r2SCAN+rVV10 gives orthorhombic AlInN2(010) [wurtzite (10-10)]/tetragonal Bi2O2Se(112), lattice match 2 a work of separation per unit area of 1.74 J/m², a shortest distance across the interface of 2.29 Å and a potential step due to the interface dipole of -0.241 eV. r2SCAN+rVV10 gives hexagonal AuSn(0001)/hexagonal Ti2AlC(0001) a work of separation per unit area of 3.78 J/m², a shortest distance across the interface of 2.67 Å and a work function difference (film minus the substrate) of -0.302 eV. r2SCAN+rVV10 gives hexagonal Co(10-11)/hexagonal WC(10-11), lattice match 2 a work of separation per unit area of 4.71 J/m², a shortest distance across the interface of 2.08 Å and a work function difference (film minus the substrate) of 0.591 eV. r2SCAN+rVV10 gives P3121 BeF2(10-11) on I-42d CuGaSe2(110), fit 2 a work of separation per unit area of 0.418 J/m², a shortest distance across the interface of 2.01 Å and a potential step due to the interface dipole of -0.0525 eV. r2SCAN+rVV10 gives orthorhombic Cu3Sn(001)/tetragonal MoSi2(001) a work of separation per unit area of 2.16 J/m², a shortest distance across the interface of 2.37 Å and a work function difference (film minus the substrate) of -0.0258 eV. r2SCAN+rVV10 gives antiperovskite Ti3InN(100)/tetragonal Ni3P(110) a work of separation per unit area of 3.69 J/m², a shortest distance across the interface of 1.98 Å and a work function difference (film minus the substrate) of -1.17 eV. r2SCAN+rVV10 gives monoclinic Y2GeO5(10-1)/monoclinic TaON(11-1) a work of separation per unit area of 1.57 J/m², a shortest distance across the interface of 2.03 Å and a potential step due to the interface dipole of -0.844 eV. r2SCAN+rVV10 predicts that bilayer TaNi2Te2 (remark: this method failed a lab check: work of separation) has a separation energy per unit area of 0.363 J/m². r2SCAN+rVV10 predicts that tetragonal SnO2(110)/monoclinic In2Ge2O7(010) has a work of separation per unit area of 1.19 J/m², a shortest distance across the interface of 2.03 Å and a potential step due to the interface dipole of 0.602 eV. r2SCAN+rVV10 predicts that orthorhombic ScGe2(021)/orthorhombic ZrGe2(021) has a work of separation per unit area of 2.76 J/m², a shortest distance across the interface of 2.55 Å and a work function difference (film minus the substrate) of -0.122 eV. r2SCAN+rVV10 gives orthorhombic Pd3S(001)/cubic LaMg2(100), lattice match 4 a work of separation per unit area of 3.72 J/m², a shortest distance across the interface of 2.46 Å and a work function difference (film minus the substrate) of 1.64 eV. r2SCAN+rVV10 gives rhombohedral Al2O3(0001)/orthorhombic Sb2Se3(100) a work of separation per unit area of 0.387 J/m², a shortest distance across the interface of 2.56 Å and a potential step due to the interface dipole of 0.650 eV. r2SCAN+rVV10 gives rhombohedral CaPdF6(01-12)/tetragonal AlInP2(100) [zincblende (110)] a work of separation per unit area of 3.44 J/m², a shortest distance across the interface of 1.63 Å and a potential step due to the interface dipole of 0.612 eV. r2SCAN+rVV10 gives fcc Al(111)/α-Ti3AlC2(0001) a work of separation per unit area of 3.64 J/m², a shortest distance across the interface of 2.68 Å and a work function difference (film minus the substrate) of -0.712 eV. r2SCAN+rVV10 predicts that hexagonal CuScO2(11-22)/tetragonal BaTiO3(110), lattice match 2 has a work of separation per unit area of 1.74 J/m², a shortest distance across the interface of 1.88 Å and a potential step due to the interface dipole of 1.12 eV. r2SCAN+rVV10 gives cubic NiMnSb(111)/hexagonal BN(0001) (remark: this method failed a lab check: work of separation) a work of separation per unit area of 0.400 J/m². r2SCAN+rVV10 gives rhombohedral KLaTe2(10-14)/cubic GaAs(110) a work of separation per unit area of 0.344 J/m², a shortest distance across the interface of 2.64 Å and a potential step due to the interface dipole of -0.865 eV. r2SCAN+rVV10 predicts that hexagonal Ho(0001)/hexagonal Mg(0001) has a work of separation per unit area of 1.88 J/m², a shortest distance across the interface of 3.15 Å and a work function difference (film minus the substrate) of -0.546 eV. r2SCAN+rVV10 predicts that tetragonal MgF2(100)/tetragonal Ga2Te5(100) has a work of separation per unit area of 0.142 J/m², a shortest distance across the interface of 2.97 Å and a potential step due to the interface dipole of 0.318 eV. r2SCAN+rVV10 predicts that monoclinic TaSb2(20-1)/cubic Yb(100) has a work of separation per unit area of 2.18 J/m² and a shortest distance across the interface of 3.06 Å. r2SCAN+rVV10 gives CsCl-type SmRh(110)/orthorhombic SrZrO3(001) (remark: this method failed a lab check: work of separation) a work of separation per unit area of 1.91 J/m². r2SCAN+rVV10 gives tetragonal Y2BiO2(001)/monoclinic InGa3N4(010) [wurtzite (11-20)] (remark: this method failed a lab check: work of separation) a work of separation per unit area of 2.77 J/m². r2SCAN+rVV10 predicts that trigonal Sc2C(0001)/fcc Cu(111), lattice match 2 has a work of separation per unit area of 3.33 J/m², a shortest distance across the interface of 2.59 Å and a work function difference (film minus the substrate) of -0.691 eV. r2SCAN+rVV10 predicts that perovskite LaLuO3(100)/cubic AgCl(100) has a work of separation per unit area of 0.995 J/m², a shortest distance across the interface of 2.15 Å and a potential step due to the interface dipole of 0.281 eV.